Calculated properties

| compound | system | method | remark | result |
|---|---|---|---|---|
| tetragonal (P42/nmc) ZrO₂ co-doped with 3.12 at.% Y and 3.12 at.% Nb (cation basis) | stress-free, one quasi-random Zr30YNbO64 cell | r2SCAN+rVV10 | - | ⟨Z*⟩ of Y 4.02 e; ⟨Z*⟩ of Zr 5.46 e; ⟨Z*⟩ of Nb 6.07 e; ⟨Z*⟩ of O -2.72 e |
| polar o-HfO₂ with 12.5% of the cations replaced by Y and 3.12% of the O sites left vacant as compensation | (111) film at +2% biaxial strain, one quasi-random Hf28Y4O62 cell | r2SCAN+rVV10 | - | ⟨Z*⟩ of Y 3.93 e; ⟨Z*⟩ of Hf 5.13 e; ⟨Z*⟩ of O -2.57 e |
| tetragonal (P42/nmc) HfO₂ co-doped with 12.5 at.% Y and 12.5 at.% Ta (cation basis) | stress-free, one quasi-random Hf24Y4Ta4O64 cell | r2SCAN+rVV10 | the tetragonal cell is distorted, and is tetragonal only on average | ⟨Z*⟩ of Y 4.01 e; ⟨Z*⟩ of Hf 5.29 e; ⟨Z*⟩ of Ta 6.02 e; ⟨Z*⟩ of O -2.61 e |
| tetragonal (P42/nmc) ZrO₂ co-doped with 12.5 at.% Y and 6.25 at.% W (cation basis) | stress-free, one quasi-random Zr26Y4W2O64 cell | r2SCAN+rVV10 | the tetragonal cell is distorted, and is tetragonal only on average | ⟨Z*⟩ of Y 4.01 e; ⟨Z*⟩ of Zr 5.46 e; ⟨Z*⟩ of W 6.59 e; ⟨Z*⟩ of O -2.67 e |
| polar orthorhombic (Pca21) ZrO2 with Y on 6.25% of the cation sites, Gd on 6.25% of the cation sites and compensating vacancies on 3.12% of the O sites | stress-free, one quasi-random Zr28Y2Gd2O62 cell | r2SCAN+rVV10 | a more distorted form of the stress-free polar phase is lower | ⟨Z*⟩ of Y 3.99 e; ⟨Z*⟩ of Zr 5.29 e; ⟨Z*⟩ of Gd 4.05 e; ⟨Z*⟩ of O -2.65 e |
| Y-doped tetragonal (P42/nmc) Hf₀.₅Zr₀.₅O₂ with Y on 6.25% of cation sites and compensating vacancies on 1.56% of O sites | clamped to the polar phase's (001) plane at +2% biaxial strain, in its own lowest orientation, one quasi-random Hf15Zr15Y2O63 cell | r2SCAN+rVV10 | the tetragonal cell is distorted, and is tetragonal only on average | ⟨Z*⟩ of Y 3.90 e; ⟨Z*⟩ of Hf 5.06 e; ⟨Z*⟩ of Zr 5.16 e; ⟨Z*⟩ of O -2.56 e |
| Hf₀.₅Zr₀.₅O₂ in the polar orthorhombic Pca2_1 structure with Y replacing 3.12% and Ga replacing 3.12% of the cations, charge-balanced by vacancies on 1.56% of the O sites | stress-free, one quasi-random Hf15Zr15YGaO63 cell | r2SCAN+rVV10 | - | ⟨Z*⟩ of Y 3.99 e; ⟨Z*⟩ of Hf 5.22 e; ⟨Z*⟩ of Zr 5.29 e; ⟨Z*⟩ of Ga 3.44 e; ⟨Z*⟩ of O -2.62 e |
| P42/nmc Y:ZrO₂ (12.5% Y on the cation sublattice, 3.12% compensating V_O on the O sublattice, dopants filling adjacent (010) cation planes in sequence, indexed in the polar-phase cell) | stress-free, Zr28Y4O62 cell | r2SCAN+rVV10 | the tetragonal cell is distorted, and is tetragonal only on average | ⟨Z*⟩ of Y 4.02 e; ⟨Z*⟩ of Zr 5.35 e; ⟨Z*⟩ of O -2.68 e |
| Hf₀.₅Zr₀.₅O₂:(Y,Nb) in the polar Pca2₁ phase, on 12.5% and 12.5% of cation sites respectively | stress-free, one quasi-random Hf12Zr12Y4Nb4O64 cell | r2SCAN+rVV10 | - | ⟨Z*⟩ of Y 4.01 e; ⟨Z*⟩ of Hf 5.28 e; ⟨Z*⟩ of Zr 5.38 e; ⟨Z*⟩ of Nb 6.23 e; ⟨Z*⟩ of O -2.64 e |
| ZrO₂:(Y,Ta) in the polar Pca2₁ phase, on 6.25% and 6.25% of cation sites respectively | (001) film at -2% biaxial strain, one quasi-random Zr28Y2Ta2O64 cell | r2SCAN+rVV10 | - | ⟨Z*⟩ of Y 4.05 e; ⟨Z*⟩ of Zr 5.38 e; ⟨Z*⟩ of Ta 6.29 e; ⟨Z*⟩ of O -2.68 e |
| polar orthorhombic (Pca21) Hf0.5Zr0.5O2 with Y on 12.5% of the cation sites and compensating vacancies on 3.12% of the O sites | (111) film at +2% biaxial strain, one quasi-random Hf14Zr14Y4O62 cell | r2SCAN+rVV10 | the polar phase is strongly distorted | ⟨Z*⟩ of Y 3.95 e; ⟨Z*⟩ of Hf 5.17 e; ⟨Z*⟩ of Zr 5.26 e; ⟨Z*⟩ of O -2.61 e |
| yttrium and niobium co-doped ZrO₂, monoclinic P21/c polymorph, 6.25% and 6.25% of cation sites respectively | stress-free, one quasi-random Zr28Y2Nb2O64 cell | r2SCAN+rVV10 | - | ⟨Z*⟩ of Y 4.00 e; ⟨Z*⟩ of Zr 5.32 e; ⟨Z*⟩ of Nb 6.30 e; ⟨Z*⟩ of O -2.65 e |
| tetragonal Hf₀.₅Zr₀.₅O₂ (P42/nmc) whose cation sites are 6.25% Y and 6.25% Gd and whose O sites are 3.12% vacant for charge compensation | stress-free, one quasi-random Hf14Zr14Y2Gd2O62 cell | r2SCAN+rVV10 | the tetragonal cell is distorted, and is tetragonal only on average; nearer to cubic than to tetragonal | ⟨Z*⟩ of Y 3.98 e; ⟨Z*⟩ of Hf 5.24 e; ⟨Z*⟩ of Zr 5.35 e; ⟨Z*⟩ of Gd 4.06 e; ⟨Z*⟩ of O -2.65 e |
| ZrO₂ in the polar orthorhombic Pca2_1 structure with Y replacing 6.25% and Sc replacing 6.25% of the cations, charge-balanced by vacancies on 3.12% of the O sites | stress-free, one quasi-random Zr28Y2Sc2O62 cell | r2SCAN+rVV10 | a more distorted form of the stress-free polar phase is lower | ⟨Z*⟩ of Y 3.95 e; ⟨Z*⟩ of Zr 5.31 e; ⟨Z*⟩ of Sc 4.01 e; ⟨Z*⟩ of O -2.65 e |
| tetragonal ZrO₂ (P42/nmc) whose cation sites are 6.25% Y and 3.12% Ti and whose O sites are 1.56% vacant for charge compensation | stress-free, one quasi-random Zr29Y2TiO63 cell | r2SCAN+rVV10 | - | ⟨Z*⟩ of Y 4.02 e; ⟨Z*⟩ of Zr 5.42 e; ⟨Z*⟩ of Ti 4.93 e; ⟨Z*⟩ of O -2.70 e |
| Y-doped tetragonal (P42/nmc) HfO₂ with Y on 6.25% of cation sites and compensating vacancies on 1.56% of O sites | clamped to the polar phase's (111) plane at -3% biaxial strain, in its own lowest orientation, one quasi-random Hf30Y2O63 cell | r2SCAN+rVV10 | the tetragonal cell is distorted, and is tetragonal only on average | ⟨Z*⟩ of Y 3.96 e; ⟨Z*⟩ of Hf 5.04 e; ⟨Z*⟩ of O -2.53 e |
| polar orthorhombic (Pca21) Hf0.5Zr0.5O2 with Y on 3.12% of the cation sites and H on 1.56% of the anion sites | stress-free, one quasi-random Zr16Hf15YO63H cell | r2SCAN+rVV10 | - | ⟨Z*⟩ of Y 3.90 e; ⟨Z*⟩ of Hf 5.24 e; ⟨Z*⟩ of Zr 5.31 e; ⟨Z*⟩ of O -2.64 e; ⟨Z*⟩ of H -0.95 e |
| monoclinic (P21/c) ZrO₂ with Y on 3.12% of cation sites and F on 1.56% of anion sites | stress-free, one quasi-random Zr31YO63F cell | r2SCAN+rVV10 | - | ⟨Z*⟩ of Y 3.96 e; ⟨Z*⟩ of Zr 5.29 e; ⟨Z*⟩ of O -2.64 e; ⟨Z*⟩ of F -1.54 e |
| yttrium and tantalum co-doped Hf₀.₅Zr₀.₅O₂, monoclinic P21/c polymorph, 6.25% and 6.25% of cation sites respectively | clamped to the polar phase's (001) plane at 0% biaxial strain, in its own lowest orientation, one quasi-random Hf14Zr14Y2Ta2O64 cell | r2SCAN+rVV10 | - | ⟨Z*⟩ of Y 3.97 e; ⟨Z*⟩ of Hf 5.18 e; ⟨Z*⟩ of Zr 5.27 e; ⟨Z*⟩ of Ta 6.26 e; ⟨Z*⟩ of O -2.61 e |
| Y-doped tetragonal (P42/nmc) ZrO₂ with Y on 6.25% of cation sites and compensating vacancies on 1.56% of O sites | clamped to the polar phase's (001) plane at -2% biaxial strain, in its own lowest orientation, one quasi-random Zr30Y2O63 cell | r2SCAN+rVV10 | - | ⟨Z*⟩ of Y 4.00 e; ⟨Z*⟩ of Zr 5.44 e; ⟨Z*⟩ of O -2.72 e |
| tetragonal (P42/nmc) ZrO₂ co-doped with 6.25 at.% Y and 6.25 at.% Nb (cation basis) | clamped to the polar phase's (001) plane at -2% biaxial strain, in its own lowest orientation, one quasi-random Zr28Y2Nb2O64 cell | r2SCAN+rVV10 | - | ⟨Z*⟩ of Y 4.03 e; ⟨Z*⟩ of Zr 5.46 e; ⟨Z*⟩ of Nb 6.12 e; ⟨Z*⟩ of O -2.71 e |
| tetragonal (P42/nmc) ZrO₂ co-doped with 12.5 at.% Y and 12.5 at.% Ta (cation basis) | stress-free, one quasi-random Zr24Y4Ta4O64 cell | r2SCAN+rVV10 | - | ⟨Z*⟩ of Y 4.04 e; ⟨Z*⟩ of Zr 5.45 e; ⟨Z*⟩ of Ta 6.04 e; ⟨Z*⟩ of O -2.67 e |
| monoclinic (P21/c) HfO2 with Y on 6.25% of the cation sites, Si on 3.12% of the cation sites and compensating vacancies on 1.56% of the O sites | stress-free, one quasi-random Hf29Y2SiO63 cell | r2SCAN+rVV10 | - | ⟨Z*⟩ of Y 3.90 e; ⟨Z*⟩ of Hf 5.09 e; ⟨Z*⟩ of Si 3.97 e; ⟨Z*⟩ of O -2.53 e |
| tetragonal Hf₀.₅Zr₀.₅O₂ (P42/nmc) whose cation sites are 6.25% Y and 3.12% Ti and whose O sites are 1.56% vacant for charge compensation | stress-free, one quasi-random Zr15Hf14Y2TiO63 cell | r2SCAN+rVV10 | - | ⟨Z*⟩ of Y 4.00 e; ⟨Z*⟩ of Hf 5.31 e; ⟨Z*⟩ of Zr 5.37 e; ⟨Z*⟩ of Ti 4.92 e; ⟨Z*⟩ of O -2.66 e |
| HfO₂:(Y,Ta) in the polar Pca2₁ phase, on 6.25% and 6.25% of cation sites respectively | (001) film at 0% biaxial strain, one quasi-random Hf28Y2Ta2O64 cell | r2SCAN+rVV10 | - | ⟨Z*⟩ of Y 4.00 e; ⟨Z*⟩ of Hf 5.22 e; ⟨Z*⟩ of Ta 6.18 e; ⟨Z*⟩ of O -2.60 e |
| ZrO₂ in the polar orthorhombic Pca2_1 structure with Y replacing 3.12% and Ga replacing 3.12% of the cations, charge-balanced by vacancies on 1.56% of the O sites | stress-free, one quasi-random Zr30YGaO63 cell | r2SCAN+rVV10 | - | ⟨Z*⟩ of Y 4.02 e; ⟨Z*⟩ of Zr 5.34 e; ⟨Z*⟩ of Ga 3.44 e; ⟨Z*⟩ of O -2.66 e |